With r2SCAN+rVV10, we obtain for the reaction N-AlEt2* + NH3 → N-AlEt(NH2)* + C2H6 (co-reactant's ligand exchange; following N-H* + AlEt3 → N-AlEt2* + C2H6; the grafted Al is bonded to one N and one NH2 of the surface) on AlN(10$\bar{1}$0) with NH$_2$ on every surface Al and H on every surface N, one per atom (0.93 nm² cell) a change in activation energy on including ZPE, with the adsorbed state as the initial state of -0.11 eV, a zero-point correction to E$_{TS}$, with the separated reactants as the zero of energy of -0.04 eV, a change in the pre-reaction adsorption energy on including ZPE of 0.08 eV and a ΔE$_{ZPE}$ of the overall reaction, from separated reactants to separated products of 0.02 eV.

With ωB97M-V/SMD//B3LYP-D4, we obtain for the fourth transition state in the aqueous cleavage of the Si-O bond of Si(OH)F2-OSi(OH)3 (a cluster model of SiO2) by acid hydrolysis with H3O⁺ (3 further explicit waters, etchant at 1 mol/L, associative path; at this point: Si-O breaks) a WBI of the Si–O bond to the leaving group of 0.23, an intrinsic atomic orbital partial charge on the central silicon atom of 2.02 e and a leaving O atom charge (IAO) of -0.89 e.

With ωB97M-V//ωB97X-D3(BJ), we obtain for dissociative electron ionisation of an isolated MoOClBr molecule into MoOCl⁺, atomic bromine and 2 outgoing electrons (remark: not checked against measurements) a reaction threshold energy from thermochemistry at 0 K of 11.97 eV.

With r2SCAN meta-GGA, we obtain for substitutional bromine on the oxygen site (Br$_\text{O}$) in alpha-Al$_2$O$_3$ (net spin 2 μB at charge +3 and 1 μB at charge +2) (remark: one charge is never the lowest (negative U); the spin is unsure; one charge would lose its carrier to a band; such energies were too low in their lab check) a vertical emission energy for radiative capture of an electron by the defect in charge state +3 of 6.20 eV and a vertical photoionization energy for hole emission from charge state +3 of 0.95 eV.

With PBE0-D3(BJ)//ωB97X-D3(BJ), we obtain for gaseous MnI(CO)3 (name: tricarbonyliodomanganese) (remark: a ground state's spin is unsure) a singlet–quintet electronic energy gap (E$_{quintet}$ − E$_{singlet}$) of 0.18 eV and a S–T gap E$_{triplet}$ − E$_{singlet}$ (without ZPVE) of 0.25 eV.

Calculations on the reaction N-H* + Mo(NtBu)2(NMe2)2 → N-Mo(NtBu)2(NMe2)* + HNMe2 (Mo(NtBu)2(NMe2)2 = bis(tert-butylimido)bis(dimethylamido)molybdenum) on amorphous Si3N4 with 4.3 NH2 and 4.3 NH per nm² (2.33 nm² cell) with r2SCAN+rVV10 (remark: one patch of a glass that a learned potential made; the slab has a lower form) yield a H–N separation at the saddle point for the bond that forms of 1.35 angstrom, a Mo–N separation at the saddle point for the bond that forms of 2.37 angstrom, a N–H separation at the saddle point for the bond that breaks of 1.27 angstrom, a Mo–N separation at the saddle point for the bond that breaks of 2.20 angstrom, a lower limit of the transition-state imaginary frequency of 1035 cm-1 and a ΔE$_{ZPE}$ of the transition state with respect to the isolated reactants of 0.02 eV.

Calculations on the Zn + Sb system (two neutral atoms in free space) (lowest electronic state found, positive if the Sb end is positive) with scalar-relativistic r2SCAN yield a μ(R = 2.2 Å) of -2.55 D, a μ(R = 2.4 Å) of 0.14 D and a μ(R = 2.6 Å) of -0.11 D.

Calculations on bis(tert-butylimido)bis(dimethylamido)molybdenum adsorbed on a-SiO$_2$ with an OH site density of 4.1 sites/nm² (1.45 nm² cell) with r2SCAN+rVV10 (remark: one patch of a glass that a learned potential made; the slab has a lower form) yield a minimum N(molecule)–H(surface) distance of 1.77 angstrom and a Bader charge of the adsorbate of 0.15 e.